{"compound": "V6Zn2N", "space_group": "P4/mmm", "method": "PBEsol", "density of states within about 0.4 eV of the Fermi level [states/eV per atom]": 0.875}
{"compound": "Ag2CdSiS3Se", "space_group": "Cm", "method": "MACE-MPA-0+D3(BJ) (machine-learned potential)", "bulk modulus [GPa]": 53}
{"compound": "Ti2IrRhCo2Al2", "space_group": "P-4m2", "method": "PBEsol", "density of states within about 0.4 eV of the Fermi level [states/eV per atom]": 0.579, "spin polarisation near the Fermi level [%]": 30.12, "largest spin moment on one atom [μB]": 0.891}
{"compound": "YScPd2", "system": "(110)-oriented film, about 7 Å thick", "method": "WC", "calculated band gap [eV]": 0.0}
{"compound": "PtAu2", "space_group": "P-3m1", "system": "(11-20) surface, 4.3 Å film", "method": "r2SCAN", "surface energy [J/m²]": 1.5}
{"compound": "Sc3NO3", "space_group": "P21/m", "system": "(010) slab, 7.8 Å film", "method": "r2SCAN", "calculated smallest direct gap [eV]": 1.818}
{"compound": "ScInMnMoO6", "space_group": "R3", "method": "rSCAN", "calculated band gap [eV]": 0.0}
{"compound": "Co8Mn3AlGa4", "space_group": "Pm-3m", "method": "PBEsol", "net magnetic moment [μB per atom]": 0.8}
{"compound": "CrB-type ScSi", "space_group": "Cmcm", "system": "(100) slab, 5.9 Å film", "method": "r2SCAN+D3(BJ)-ATM", "work function [eV]": 4.0}
{"compound": "Ga3BNAs3", "space_group": "Cm", "method": "PET-OMat-S (machine-learned potential)", "lowest optical phonon at the zone centre (negative if imaginary) [cm⁻¹]": 55.35}
{"compound": "Sr2Pd4ZnSi3", "space_group": "P-4m2", "method": "TM", "density of states within about 0.4 eV of the Fermi level [states/eV per atom]": 0.524}
{"compound": "Ge6SiC", "space_group": "R3m", "system": "neutral V_{Si} center, 32-atom cell", "method": "r2SCAN", "remark": "doubtful: the result may have an error that comes from the set-up or the analysis", "mean outward shift of the defect site's first shell of neighbours [Å]": 0.277}
{"compound": "Ga7As5Sb2", "space_group": "P1", "system": "neutral V_{Sb} center (site 2 of 2), 28-atom cell, from the pure elements", "method": "r2SCAN+SOC", "remark": "doubtful: it includes the strain energy of another functional's geometry", "formation energy [eV]": 3.0}
{"compound": "LiFeAl2O6", "space_group": "C2/m", "system": "(010) slab, 12.6 Å film", "method": "HSE06", "remark": "not the ground state", "ionization potential [eV]": 7.4}
{"compound": "CrTi2MoN4", "space_group": "P3m1", "system": "Fe_{Cr} center, 1 in 4", "method": "r2SCAN", "remark": "doubtful: it includes the strain energy of another functional's geometry", "substitution energy [eV]": 0.4}
{"compound": "SrPo", "space_group": "Fm-3m", "method": "PBEsol", "longitudinal speed of sound in a polycrystal [km/s]": 2.993, "transverse speed of sound in a polycrystal [km/s]": 1.726, "elastic Debye temperature [K]": 168.8}